DFT results

Formula  Symmetry  System  Method  Remark  Result
NpFe4Al8  I4/mmm, tetragonal  substitutional silicon impurity at the aluminum site (14-fold site), 6.25% Si  r2SCAN+SOC  -  DOS near EF (about ±0.4 eV) 0.569 states/eV per atom; net spin magnetization integrated over the cell 19.2 μB; largest atomic spin magnetic moment 3.160 μB; magnitude of the largest atomic orbital magnetic moment 1.386 μB
LaPd3Ni2  P6/mmm  -  r²SCAN  -  cell volume per atom 16.7 Å^3/atom
ZrRuSi  Cc, monoclinic  neutral ruthenium antisite on the silicon site (next to 6 Ru and 3 Zr), 36-atom cell  GGA-PBEsol  doubtful: the average over energy may be far from the value at the Fermi level itself, and can even change the other way  DOS near EF (about ±0.4 eV) 0.444 states/eV per atom
Ni3P  -  thin film exposing the (001) face, about 10 Å thick  r²SCAN  -  work function Φ 4.11 eV
Be2Zn3SSe4  I-4m2, tetragonal  substitutional tellurium impurity at the sulfur site, 1 in 5  HISS  -  calculated largest gap near EF 3.460 eV; calculated electronic gap between occupied and empty levels 3.460 eV
Hg2ZnSeTe2  P3m1, trigonal  neutral mercury monovacancy (next to 1 Se and 3 Te), 24-atom cell  HSE  -  calculated largest gap near EF 0.378 eV; calculated electronic gap between occupied and empty levels 0.000 eV
Al2BPAs2  P3m1, trigonal  (11-20) facet, 9.4 Å film  vdW-DF  -  ionization energy 4.88 eV
Mn2CoAl  F-43m  Mg substituting for Mn (next to 4 Co and 4 Mn), 1 in 16  GGA-PBEsol  doubtful  substitution energy E_sub 1.52 eV